Simulation summary

HSE03 gives FeO (space group I4/mmm) (on the lattice of FeN) a calculated band gap of 0.00 eV. PBEsol+DMFT predicts that tetragonal Ni₆Fe₆CoMn₃ (space group No. 107) (uniaxially strained by -1.5% along [001]) has a calculated band gap of 0.00 eV. RS-DDH predicts that triclinic C₇H₁₁NO₅ (space group No. 2) (uniaxially strained by +2% along [010]) has a calculated band gap of 5.56 eV. HSE06@PBE gives hexagonal SnKP (space group No. 186) a calculated band gap of 1.38 eV. HSE06 gives Au5Zn4Ge (space group P4/mmm) a calculated band gap of 0.00 eV. PBEsol+D3(BJ) predicts that InGeP (space group P3m1) (+1.5% biaxial strain in the (0001) plane) (remark: doubtful: the gap is so narrow that the bands may be crossed or inverted) has a calculated band gap of 0.06 eV. LDA gives scheelite WCaO₄ (+3% (100) biaxial strain, out-of-plane dimension fixed) a calculated band gap of 3.91 eV. r2SCAN+D3(BJ) gives ZrTi2Se6 (space group C2/m) (+2% biaxial strain in the (001) plane) a calculated band gap of 0.00 eV. r2SCANh gives monoclinic C₅H₅ClIN (space group No. 11) (uniaxially strained by -2.25% along [001]) a calculated band gap of 3.00 eV. r2SCAN predicts that tetragonal ordered Cs₀.₅Rb₀.₅H (space group No. 123) (biaxial ε∥ = +1.2%, (110) plane) has a calculated band gap of 3.07 eV. HSE06 predicts that orthorhombic HgMn₃S₄ (space group No. 25) (remark: not the ground state) has a calculated band gap of 1.49 eV. PBEsol gives orthorhombic Ga₂S₂Te (space group No. 71) a calculated band gap of 0.00 eV. SCAN predicts that tetragonal Ga₂Ca₃O₆ (space group No. 139) (uniaxially strained by +2% along [100]) has a calculated band gap of 2.13 eV. GW (G₀W₀@r2SCAN) gives rhombohedral ZrAl₂BaO₆ (space group No. 155) a calculated band gap of 4.92 eV. HSEsol gives Hg3Ga2O6 (space group R-3c) a calculated band gap of 3.21 eV. HSE06@PBE predicts that monoclinic ordered Sn₀.₂₅Si₀.₇₅O₂ (space group No. 5) (biaxial ε∥ = +3%, (001) plane) (remark: doubtful: the cell's symmetry or starting geometry may have kept it from a lower structure) has a calculated band gap of 5.40 eV. vdW-DF-cx predicts that orthorhombic CdSr₂Sb₂ (space group No. 36) has a calculated band gap of 0.58 eV. evGW@r2SCAN predicts that rhombohedral ZnBa₃Se₄ (space group No. 167) (uniaxially strained by -0.8% along [0001]) has a calculated band gap of 3.14 eV. HSE06 predicts that orthorhombic SnGa₂NiAg₂La₃ (space group No. 44) has a calculated band gap of 0.00 eV. HSEsol predicts that tetragonal GaAgS₂ (uniaxially strained by +1% along [100]) has a calculated band gap of 2.13 eV. Experimentally, unstrained GaAgS2 (chalcopyrite, I-42d) has a band gap of 2.55 eV. MS2 gives MgLaYO4 (space group Aem2) (on the lattice of MgLaScO4) a calculated band gap of 4.21 eV. HSE06+D3 gives trigonal LuHBrI (space group No. 164) (P3̄m1 ordering, 15% unlike pairs) a calculated band gap of 3.89 eV. mTASK predicts that Sr4Pb3O10 (space group I4/mmm) (on the lattice of Sr4Sn3O10) has a calculated band gap of 0.40 eV. r2SCAN+D3(BJ) gives tetragonal Zr₃Se₂ (space group No. 139) (at 3 GPa) a calculated band gap of 0.00 eV.